SiO2(101) (α-cristobalite, 4.9 single silanols/nm²), band of the O-H stretch of weakly hydrogen-bonded OH bonded to Si (the higher in wavenumber of 2 such; one mode per cell) at the reacting site after the step O-SiMe3* + ZnEt2 → O-ZnEt* + SiMe3Et (earlier: SiMe3(NMe2) binds at O-H and loses NMe2 as HNMe2), slab model with a cell area of 1.6 nm²; GGA-PBEsol (remark: such values missed their lab check in r2SCAN+rVV10; the product may have lower forms); harmonic wavenumber: 3525 cm-1